Calculated properties

| Crystal | Symmetry | System | Method | Distance from the Re atom to its nearest neighbour, O (charge 0) [Å] | Displacement of the Re atom from the lattice site (charge 0) [Å] | Distance from the Re atom to its nearest neighbour, O (charge -1) [Å] | Displacement of the Re atom from the lattice site (charge -1) [Å] | Distance from the Re atom to its nearest neighbour, O (charge -3) [Å] | Displacement of the Re atom from the lattice site (charge -3) [Å] |
|---|---|---|---|---|---|---|---|---|---|
| ordered Hf0.5Zr0.5O2 | P2_1 | rhenium incorporated on the hafnium sublattice, alloy with ordered site occupancies | HSE06 | 1.99 | 0.28 | 2.01 | 0.43 | 2.04 | 0.72 |